Simulation summary

Formula & Case & Theory & Remark & Oxygen-17 quadrupolar coupling C_Q [MHz] \\
\hline
InGaZnO$_4$ (amorphous, low density, 4.75 g/cm³) & O atom (bonded to 1 In and 2 Ga; 3.37 Å from the defect) at an O vacancy (charge 0; the missing O was bonded to 3 In and 1 Ga; nearest metals In at 1.6 Å, In at 2.2 Å, In at 2.5 Å, Ga at 2.6 Å and Zn at 3.4 Å) & LAK on r2SCAN geometries & such values missed their lab check; a learned potential made the glass & 3.70 \\